formula  space group  case  theory  remark  energy of the overall reaction per atom removed [eV]
bulk LaCl3  P63/m  etch reaction LaCl3(s) + 3 CF3COOH(g) → La(CF3COO)3(g) + 3 HCl(g)  HSE06-D3(BJ)//r2SCAN+rVV10  only r2SCAN+rVV10 has a lab check's verdict  3.26
HfF4(100) surface  -  reaction Hf* + 4 F* + 3 Htfac(g) → Hf vacancy + HfF(tfac)3(g) + 3 HF(g) (tfac = trifluoroacetylacetonate) at a top Hf atom (originally bonded to 6 F), lateral cell area of 1.52 nm²  rev-vdW-DF2//r2SCAN+rVV10  r2SCAN+rVV10 missed its lab check on which materials etch  2.56
fluorinated monoclinic HfO2(-111), with 18.3 F per nm²  -  reaction Hf* + 4 F* + 4 H2O(g) → Hf vacancy + Hf(OH)4(g) + 4 HF(g) at a top Hf atom (originally bonded to 6 F; already out on the surface, 6.3 Å from its lattice site), in a rebuilt form of the surface, 1.31 nm² cell  RPBE//r2SCAN+rVV10  r2SCAN+rVV10 missed its lab check on which materials etch; the surface has many rebuilt forms, and lower ones may exist; the surface is metastable, as it has a lower form  3.28
bulk SnF4  I4/mmm  etch reaction SnF4(s) + 2 CO(g) → SnF4(CO)2(g)  rev-vdW-DF2//r2SCAN+rVV10  only r2SCAN+rVV10 has a lab check's verdict  1.03
glassy ZrF4  -  reaction Zr* + 4 F* + 3 Si(CH3)3(OCH3)(g) → Zr vacancy + ZrF(OCH3)3(g) + 3 SiF(CH3)3(g) at a top Zr atom (originally bonded to 6 F), lateral cell area of 1.39 nm²  ωB97M-V//r2SCAN+rVV10  r2SCAN+rVV10 missed its lab check on which materials etch; one site of one small amorphous model  2.71
CdF2(111) surface  -  reaction Cd* + 2 F* + 2 HCl(g) → Cd vacancy + CdCl2(g) + 2 HF(g) at a top Cd atom (originally bonded to 7 F), lateral cell area of 1.50 nm²  RPBE//r2SCAN+rVV10  r2SCAN+rVV10 missed its lab check on which materials etch  0.90
ZnF2(110) surface  -  reaction Zn* + 2 F* + 2 H2O(g) → Zn vacancy + Zn(OH)2(g) + 2 HF(g) at a top Zn atom (originally bonded to 5 F), lateral cell area of 1.65 nm²  RPBE//r2SCAN+rVV10  r2SCAN+rVV10 missed its lab check on which materials etch  2.45
glassy HfOF2  -  reaction Hf* + 4 F* + 2 Zn(C2H5)2(g) → Hf vacancy + HfF2(C2H5)2(g) + 2 ZnF(C2H5)(g) at a top Hf atom (originally bonded to 6 F), lateral cell area of 1.39 nm²  HSE06-D3(BJ)//r2SCAN+rVV10  r2SCAN+rVV10 missed its lab check on which materials etch; one site of one small amorphous model  4.73
bulk solid phase of LiF  Fm-3m  etch reaction LiF(s) + THF(g) → LiF(THF)(g)  rev-vdW-DF2//r2SCAN+rVV10  only r2SCAN+rVV10 has a lab check's verdict  1.88
fluorinated rutile SnO2(110) (9.3 F/nm²)  -  reaction Sn* + 4 F* + 2 PMe3(g) → Sn vacancy + SnF4(PMe3)2(g) at a top Sn atom (originally bonded to 5 O and 1 F), lateral cell area of 1.29 nm²  ωB97M-V//r2SCAN+rVV10  not checked against measurements; sensitive to the slab's thickness  3.52
CuCl(110)  -  reaction Cu* + Cl* + N2H4(g) → Cu vacancy + CuCl(N2H4)(g) at a top Cu atom (originally bonded to 3 Cl), 1.60 nm² cell  rev-vdW-DF2//r2SCAN+rVV10  not checked against measurements; the whole slab distorted, so it may not be the real surface  0.69
sixfold-coordinated site on ScF3(100)  -  reaction Sc* + 3 F* + 2 pyridine(g) → Sc vacancy + ScF3(py)2(g) (py = pyridine) at a top Sc atom (originally bonded to 6 F), lateral cell area of 1.62 nm²  HSE06-D3(BJ)//r2SCAN+rVV10  not checked against measurements; includes a rearrangement of the surface; the vacancy's form may be peculiar to r2SCAN+rVV10  2.46
fluorinated α-Al2O3(0001), with 10.2 F per nm²  -  reaction Al* + 3 F* + THF(g) → Al vacancy + AlF3(THF)(g) at a top Al atom (originally bonded to 3 F and 3 O), in a rebuilt form of the surface, 1.37 nm² cell  rev-vdW-DF2//r2SCAN+rVV10  not checked against measurements; the surface has many rebuilt forms, and lower ones may exist  2.48
bulk solid phase of CuI  F-43m  etch reaction CuI(s) + 2 PMe3(g) → CuI(PMe3)2(g)  r2SCAN+rVV10  -  -0.88
bulk Fe  Im-3m  etch reaction Fe(s) + 2 CH3COOH(g) → Fe(CH3COO)2(g) + H2(g)  rev-vdW-DF2//r2SCAN+rVV10  only r2SCAN+rVV10 has a lab check's verdict; its electronic state is in doubt  1.51
α-AlF3(01-12) at its sixfold site  -  reaction Al* + 3 F* + Sn(acac)2(g) → Al vacancy + AlF2(acac)(g) + SnF(acac)(g) at a top Al atom (originally bonded to 6 F), 1.92 nm² cell  r2SCAN+rVV10  this method missed its lab check on which materials etch  4.34
β-PbF2 (111) facet  -  reaction Pb* + 2 F* + 2 H(Me2amd)(g) → Pb vacancy + Pb(Me2amd)2(g) + 2 HF(g) (Me2amd = N,N'-dimethylacetamidinate) at a top Pb atom (originally bonded to 7 F), lateral cell area of 1.35 nm²  r2SCAN+rVV10  this method missed its lab check on which materials etch; may include a rearrangement of the surface; the vacancy's form may be peculiar to r2SCAN+rVV10  3.32
MnCl2(10-14) surface  -  reaction Mn* + 2 Cl* + 2 PF3(g) → Mn vacancy + MnCl2(PF3)2(g) at a top Mn atom (originally bonded to 5 Cl), lateral cell area of 1.58 nm²  HSE06-D3(BJ)//r2SCAN+rVV10  not checked against measurements  2.37
fluorinated (111) facet of bixbyite Y2O3 carrying 3.1 F per square nanometre  -  reaction Y* + 3 F* + 2 CH3OH(g) → Y vacancy + YF(OCH3)2(g) + 2 HF(g) at a top Y atom (originally bonded to 3 O and 3 F), lateral cell area of 1.94 nm²  RPBE//r2SCAN+rVV10  r2SCAN+rVV10 missed its lab check on which materials etch  7.31
bulk solid phase of GaF3  R-3c  etch reaction GaF3(s) + 3 H2O(g) → Ga(OH)3(g) + 3 HF(g)  r2SCAN+rVV10  -  3.61
bulk solid phase of FeF3  R-3c  etch reaction FeF3(s) + HBr(g) → FeF2Br(g) + HF(g)  r2SCAN+rVV10  -  2.53
CaF2(111) surface  -  reaction Ca* + 2 F* + Ga(NMe2)3(g) → Ca vacancy + CaF(NMe2)(g) + GaF(NMe2)2(g) at a top Ca atom (originally bonded to 7 F), lateral cell area of 1.52 nm²  rev-vdW-DF2//r2SCAN+rVV10  r2SCAN+rVV10 missed its lab check on which materials etch  6.85
AgCl(100) surface  -  reaction Ag* + Cl* + HBr(g) → Ag vacancy + AgBr(g) + HCl(g) at a top Ag atom (originally bonded to 4 Cl), lateral cell area of 1.81 nm²  RPBE//r2SCAN+rVV10  r2SCAN+rVV10 missed its lab check on which materials etch; the whole slab distorted, so it may not be the real surface  0.67
YF3(010) surface  -  reaction Y* + 3 F* + 2 CH3OH(g) → Y vacancy + YF(OCH3)2(g) + 2 HF(g) at a top Y atom (originally bonded to 8 F), lateral cell area of 1.66 nm²  rev-vdW-DF2//r2SCAN+rVV10  r2SCAN+rVV10 missed its lab check on which materials etch  6.70
LaF3(0001) surface  -  reaction La* + 3 F* + 2 NH3(g) → La vacancy + LaF(NH2)2(g) + 2 HF(g) at a top La atom (originally bonded to 9 F), lateral cell area of 1.33 nm²  r2SCAN+rVV10  this method missed its lab check on which materials etch  9.47
fluorinated bixbyite In2O3(111), with 3.4 F per nm²  -  reaction In* + 3 F* + 3 HI(g) → In vacancy + InI3(g) + 3 HF(g) at a top In atom (originally bonded to 3 O and 3 F), 1.78 nm² cell  HSE06-D3(BJ)//r2SCAN+rVV10  r2SCAN+rVV10 missed its lab check on which materials etch  2.90
SrF2(111) surface  -  reaction Sr* + 2 F* + 2 CH3OH(g) → Sr vacancy + Sr(OCH3)2(g) + 2 HF(g) at a top Sr atom (originally bonded to 7 F), lateral cell area of 1.29 nm²  RPBE//r2SCAN+rVV10  r2SCAN+rVV10 missed its lab check on which materials etch  6.51
MgF2(110)  -  reaction Mg* + 2 F* + 2 H2O(g) → Mg vacancy + Mg(OH)2(g) + 2 HF(g) at a top Mg atom (originally bonded to 5 F), 1.58 nm² cell  HSE06-D3(BJ)//r2SCAN+rVV10  r2SCAN+rVV10 missed its lab check on which materials etch  7.28
bulk solid phase of InF3  R-3c  etch reaction InF3(s) + Hdmae(g) → InF2(dmae)(g) + HF(g) (dmae = 2-dimethylaminoethoxide)  rev-vdW-DF2//r2SCAN+rVV10  only r2SCAN+rVV10 has a lab check's verdict  2.13
bulk solid phase of CoCl2  R-3m  etch reaction CoCl2(s) + H2O(g) → CoCl(OH)(g) + HCl(g)  rev-vdW-DF2//r2SCAN+rVV10  only r2SCAN+rVV10 has a lab check's verdict  2.62
BaF2(111) surface  -  reaction Ba* + 2 F* + SiCl4(g) → Ba vacancy + BaFCl(g) + SiFCl3(g) at a top Ba atom (originally bonded to 7 F), lateral cell area of 1.48 nm²  RPBE//r2SCAN+rVV10  r2SCAN+rVV10 missed its lab check on which materials etch  3.62
CrF3(01-12) at its fivefold site  -  reaction Cr* + 3 F* + 2 HCl(g) → Cr vacancy + CrFCl2(g) + 2 HF(g) at a top Cr atom (originally bonded to 5 F), 1.27 nm² cell  HSE06-D3(BJ)//r2SCAN+rVV10  r2SCAN+rVV10 missed its lab check on which materials etch; includes a rearrangement of the surface  5.52